At the DD-PBE0 on HSE06 geometries level, the Ti$_{\mathrm{Si}}$–O$_{\mathrm{i}}$ pair in 4H-CSi (space group P6$_3$mc, #186) (4H polytype, charge +1, spin 1/2, on the quasi-cubic site of Si, about Cs symmetry, nucleus: Si with 1 O at 1.69 Å and 3 C at 1.83 to 1.86 Å, 2.67 Å from the atom with the most spin) (remark: the isotropic part lacks core polarization) shows an isotropic HFCC of ²⁹Si of -19.0 MHz and an anisotropic HF interaction constant b for ²⁹Si (defined by A∥ = a + 2b) of -3.88 MHz.